Pt3Fe2Mo in P4/mmm by PET-OMat-S (machine-learned potential) => volume 14.5 Å³/atom